DFT results

According to r²SCAN+rVV10, CsPbPS4 (Pnma) has an energy above hull (E_hull) of 0.0 meV/atom, a cohesive energy of the solid of 3.68 eV per atom, a theoretical density of 4.30 g/cm³ and a ΔEf with SOC of -0.821 eV per atom.

According to HSE, cesium silver tantalum sulfide (Cs2AgTaS4) (Fddd) has an ion-clamped dielectric constant of 3.69, a real part of the refractive index of 1.92, a birefringence δ of 0.228, a reflectivity below the band gap of 0.100 and a high-frequency polarizability α∞ of 28.7 Å³ per formula unit.

According to r²SCAN, AgAlSiS4 (I-4) (at 600 K) has a phononic part of the thermal conductivity of 1.3 W/mK, a κL (isotopically pure) of 1.3 W/mK, a lattice thermal conductivity at a crystallite size of 100 nm of 0.96 W/mK, a thermal diffusivity α (lattice only) of 0.74 mm²/s, an isochoric volumetric heat capacity of 1.79 MJ/(m³ K) and a heat-capacity-weighted anharmonic linewidth-to-frequency ratio in percent of 6.1.

At the r²SCAN with spin–orbit coupling level, free carriers (electrons) in calcium indium vanadium oxide (Ca2InVO6) (P21/c) shows a (PF/τ)_max (300 K) of 9.8 ×10¹⁰ W/(m K² s), a (PF/τ)_max (600 K) of 15 ×10¹⁰ W/(m K² s) and a (PF/τ)_max (900 K) of 15 ×10¹⁰ W/(m K² s).

According to r²SCAN, alpha-Li5GaO4 (remark: without LO-TO splitting) has a highest Γ-point phonon frequency of 746 cm-1.

According to r²SCAN+rVV10, 2H-SnS2 has an upper limit of the phonon spectrum of 362 cm-1, a highest LO phonon frequency at Γ of 359 cm-1, a centroid of the phonon DOS of 213 cm-1, a Debye temperature θD from the average phonon frequency of 408 K, a maximum phonon gap of 12 cm-1 and an energy of zero-point lattice vibrations of 39.6 meV/atom.

At the r²SCAN+rVV10 level, potassium lithium titanium arsenide (K2LiTiAs2) (Ibam) (at 600 K) shows a cubic-to-harmonic force ratio in percent at classical thermal displacements of 28, a percent of heat-carrying phonon scattering due to four-phonon processes of 18 and a percentage contribution of tunneling to thermal conductivity of 10.

According to r²SCAN, tetragonal Nb5Ge3 (at 600 K) (remark: metallic, and in good metals electrons carry most of the heat; by r2SCAN, their part is 21 W/(m K) at 300 K; the lattice part leaves out scattering by electrons, so may be too high) has a κL along a of 6.6 W/mK, a κph ∥ b of 6.6 W/mK and a c-axis phonon thermal conductivity kph of 5.0 W/mK.

According to r²SCAN+rVV10, magnesium aluminum sulfide (MgAl2S4) (R-3m) (at 600 K) has a median group speed of heat-carrying modes in the direction of best heat conduction of 2.8 km s⁻¹ and a median heat-carrier lifetime in the most thermally conductive direction of 5.7 ps.

At the r²SCAN with spin–orbit coupling level, holes in Zn4P6N12Se (I-43m) shows a 600 K Seebeck coefficient when doped to 1e+18 carriers per cubic centimeter of 826 uV/K, a 600 K Seebeck coefficient when doped to 1e+19 carriers per cubic centimeter of 628 uV/K, a 600 K Seebeck coefficient when doped to 1e+20 carriers per cubic centimeter of 430 uV/K and a 600 K Seebeck coefficient when doped to 1e+21 carriers per cubic centimeter of 233 uV/K.

At the r²SCAN level, AgWSbO6 (P-31c) shows a F_vib including zero-point energy at 50 K of 66 meV/atom, a F_vib including zero-point energy at 100 K of 63 meV/atom, a F_vib including zero-point energy at 200 K of 50 meV/atom, a F_vib including zero-point energy at 298 K of 30 meV/atom, a F_vib including zero-point energy at 600 K of -68 meV/atom and a F_vib including zero-point energy at 1000 K of -252 meV/atom.

According to r²SCAN with spin–orbit coupling, rubidium palladium sulfide (Rb2Pd3S4) (Fmmm) (remark: The undoped crystal's own electrons and holes change the coefficient by 10 μV/K or more up to 10¹⁸ per cm³ at 900 K, and the second set's often at heavier doping and lower temperature too. Those values hang on the gap, and on giving electrons and holes the same relaxation time. r2SCAN usually makes a gap too narrow. HSE06 gives these bands a gap of 2.20 eV) has a thermopower S (undoped, T = 900 K) of -623 uV/K.

At the r²SCAN level, SrBiO(AsO4) (P-1) (at 600 K) shows an intragranular κ_lat along the a axis (grain size 100 nm) of 1.4 W/mK, a lattice thermal conductivity along the b axis within a single 100 nm grain of 1.3 W/mK and a c-axis κph within one 100 nm crystallite of 1.5 W/mK.

According to r²SCAN, rubidium rhodium fluoride (Rb2RhF6) (P-3m1) has a root-mean-square displacement of Rb along one axis at 298 K of 0.139 Å, a root-mean-square displacement of Rh along one axis at 298 K of 0.111 Å and a root-mean-square displacement of F along one axis at 298 K of 0.151 Å.

According to r²SCAN+rVV10, Zn2In2S5 (P63mc) (at 300 K) has a median phonon mean free path for heat conduction of 31 nm, a median group velocity vg of the heat carriers of 2.1 km s⁻¹ and a τ_median of heat-conducting phonons of 15 ps.

At the r²SCAN level, Nd3Si2S8I (C2/c) (at 600 K) shows a phonon frequency below which 50% of the heat is carried of 33 cm-1 and a phonon frequency below which 90% of the heat is carried of 154 cm-1.